An In atom (bonded to 5 O at 2.08 to 2.24 Å) in amorphous-phase In2O3 (defect-free, melt-quenched sample 1) was studied in HSE06 on r²SCAN geometries (remark: such values missed their lab check, which had only other elements; a learned potential made the glass; the sign means little, as η is near 1), where its ¹¹⁵In NMR quadrupolar coupling parameter C_Q equals -285 MHz. Within r2SCAN, an In atom (bonded to 5 O; to 6 O without the defect; 3.89 Å from the defect) at an O vacancy holding one H (charge +1; as H on metal; the missing O was bonded to 3 In and 1 Ga; nearest metals In at 2.1 Å, In at 2.4 Å, In at 2.5 Å, Ga at 3.2 Å and Ga at 3.4 Å) in amorphous indium gallium oxide with an atomic In:Ga ratio of 3:1 (remark: such values missed their lab check, which had only other elements; a learned potential made the glass; includes a lasting rearrangement of the glass) is found to have a ¹¹⁵In NMR quadrupolar coupling parameter C_Q of -130 MHz and an asymmetry η_Q of the quadrupole coupling tensor of 0.78. An In atom (bonded to 5 O; 3.66 Å from the defect) at an O vacancy holding two H (charge 0; as two H on metals; the missing O was bonded to 2 In and 2 Zn; nearest metals Zn at 1.8 Å, Zn at 2.0 Å, In at 2.2 Å, Ga at 3.4 Å and Ga at 3.5 Å) in amorphous InGaZnO4 (cooled at 270 K/ps) was studied in HSE06 on r²SCAN geometries (remark: such values missed their lab check, which had only other elements; a learned potential made the glass; includes a lasting rearrangement of the glass), where its ¹¹⁵In NMR quadrupolar coupling parameter C_Q equals 198 MHz. Within HSE06 on r²SCAN geometries, an In atom (bonded to 6 O; 3.97 Å from the defect) at an O vacancy (charge +2; the missing O was bonded to 2 Ga and 1 Zn; nearest metals Zn at 2.0 Å, Ga at 2.2 Å, Ga at 2.3 Å, Ga at 2.5 Å and Ga at 3.3 Å) in amorphous oxide with a metal composition of In:Ga:Zn = 2:1:1 (remark: such values missed their lab check, which had only other elements; a learned potential made the glass) is found to have a ¹¹⁵In NMR quadrupolar coupling parameter C_Q of 217 MHz. Within LAK on r²SCAN geometries, an In atom (bonded to 6 O at 2.11 to 2.29 Å) in amorphous oxide with a metal composition of In:Ga:Zn = 3:1:2 (defect-free, melt-quenched sample 6) (remark: such values missed their lab check, which had only other elements; a learned potential made the glass) is found to have a ¹¹⁵In NMR quadrupolar coupling parameter C_Q of -182 MHz. An In atom (bonded to 6 O at 2.10 to 2.34 Å) in amorphous In-Ga-Zn oxide (In:Ga:Zn = 3:1:1) (defect-free, quenched sample 3) was studied in HSE06 on r²SCAN geometries (remark: such values missed their lab check, which had only other elements; a learned potential made the glass; the sign means little, as η is near 1), where its ¹¹⁵In NMR quadrupolar coupling parameter C_Q equals -155 MHz. Within HSE06 on r²SCAN geometries, an In atom (bonded to 5 O; 2.76 Å from the defect) at interstitial H (charge -1; as a hydroxyl; nearest metals Ga at 2.4 Å, In at 2.7 Å, In at 2.8 Å, Ga at 3.1 Å and Zn at 3.4 Å) in amorphous oxide with a metal composition of In:Ga:Zn = 1:3:2 (remark: such values missed their lab check, which had only other elements; a learned potential made the glass; metals trap two of the electrons, and in HSE06 such forms are almost never as stable as charge +1; the sign means little, as η is near 1) is found to have a ¹¹⁵In NMR quadrupolar coupling parameter C_Q of 145 MHz. An In atom (bonded to 6 O at 2.14 to 2.31 Å) in amorphous indium zinc oxide with an atomic In:Zn ratio of 5:1 (defect-free, melt-quenched sample 2) was studied in LAK on r²SCAN geometries (remark: such values missed their lab check, which had only other elements; a learned potential made the glass; the sign means little, as η is near 1), where its ¹¹⁵In NMR quadrupolar coupling parameter C_Q equals -176 MHz. An In atom (bonded to 5 O and 1 H; to 6 O without the defect; 1.88 Å from the defect) at an O vacancy holding two H (charge +2; as one H on metal and a hydroxyl; the missing O was bonded to 1 In and 3 Zn; nearest metals Zn at 1.7 Å, Zn at 2.2 Å, Zn at 2.2 Å, In at 2.5 Å and Zn at 3.0 Å) in amorphous oxide with a metal composition of In:Ga:Zn = 2:1:3 was studied in HSE06 on r²SCAN geometries (remark: such values missed their lab check, which had only other elements; a learned potential made the glass), where its ¹¹⁵In NMR quadrupolar coupling parameter C_Q equals -80 MHz. An In atom (bonded to 4 O; 3.56 Å from the defect) at interstitial H (charge +1; as a hydroxyl; nearest metals Ga at 2.4 Å, Zn at 2.5 Å, Ga at 3.2 Å, In at 3.3 Å and In at 3.6 Å) in amorphous In-Ga-Zn oxide (In:Ga:Zn = 1:1:2) was studied in LAK on r²SCAN geometries (remark: such values missed their lab check, which had only other elements; a learned potential made the glass), where its ¹¹⁵In NMR quadrupolar coupling parameter C_Q equals 138 MHz. An In atom (bonded to 6 O at 2.13 to 2.28 Å) in amorphous oxide with a metal composition of In:Ga:Zn = 10:1:1 (defect-free, melt-quenched sample 3) was studied in LAK on r²SCAN geometries (remark: such values missed their lab check, which had only other elements; a learned potential made the glass), where its ¹¹⁵In NMR quadrupolar coupling parameter C_Q equals 82 MHz. An In atom (with a share of the trapped electrons; neighbours O at 2.18, 2.21, 2.27, 2.35 and 2.41 Å; nearest metal Zn at 2.71 Å; 2.0 Å from the defect) at an O vacancy (charge 0; the missing O was bonded to 2 In and 3 Zn; nearest metals Zn at 1.7 Å, In at 2.0 Å, Zn at 2.2 Å, Zn at 2.6 Å and In at 2.6 Å) in amorphous indium zinc oxide with an atomic In:Zn ratio of 1:1 was studied in r2SCAN (remark: such values missed their lab check, which had only other elements; a learned potential made the glass; the sign means little, as η is near 1), where its ¹¹⁵In NMR quadrupolar coupling parameter C_Q equals 207 MHz and its asymmetry η_Q of the quadrupole coupling tensor equals 0.85. An In atom (bonded to 5 O at 2.03 to 2.18 Å) in amorphous oxide with a metal composition of In:Ga:Zn = 5:1:6 (defect-free, melt-quenched sample 4) was studied in LAK on r²SCAN geometries (remark: such values missed their lab check, which had only other elements; a learned potential made the glass), where its ¹¹⁵In NMR quadrupolar coupling parameter C_Q equals 113 MHz. Within HSE06 on r²SCAN geometries, an In atom (bonded to 6 O; 3.26 Å from the defect) at interstitial H (charge +1; as a hydroxyl; nearest metals Ga at 2.3 Å, Ga at 2.4 Å, Ga at 2.5 Å, In at 3.1 Å and In at 3.2 Å) in amorphous indium gallium oxide with an atomic In:Ga ratio of 1:5 (remark: such values missed their lab check, which had only other elements; a learned potential made the glass) is found to have a ¹¹⁵In NMR quadrupolar coupling parameter C_Q of 80 MHz. Within HSE06 on r²SCAN geometries, an In atom (bonded to 6 O at 2.14 to 2.39 Å) in amorphous indium zinc oxide with an atomic In:Zn ratio of 2:1 (defect-free, melt-quenched sample 2) (remark: such values missed their lab check, which had only other elements; a learned potential made the glass) is found to have a ¹¹⁵In NMR quadrupolar coupling parameter C_Q of 229 MHz. Within HSE06 on r²SCAN geometries, an In atom (bonded to 5 O and 1 H; to 6 O without the defect; 1.84 Å from the defect) at interstitial H (charge -1; as H on metal; nearest metals Zn at 1.7 Å, In at 1.8 Å, In at 2.7 Å, Zn at 3.3 Å and In at 3.4 Å) in amorphous oxide with a metal composition of In:Ga:Zn = 1:3:6 (remark: such values missed their lab check, which had only other elements; a learned potential made the glass; usually not the lowest form at this charge; the sign means little, as η is near 1) is found to have a ¹¹⁵In NMR quadrupolar coupling parameter C_Q of 276 MHz.